Simulation summary

clean (110) surface of GaAs, reaction CCl4(g) → CCl3* + Cl* (dissociative adsorption; CCl3 goes to the As atom and Cl to the Ga atom) at two bonded surface atoms (bare Ga and bare As), cell cross-section 1.35 nm² parallel to the surface
functional: r²SCAN+rVV10
length of the newly formed C-As bond in the product: 2.03 Å
length of the newly formed Cl-Ga bond in the product: 2.18 Å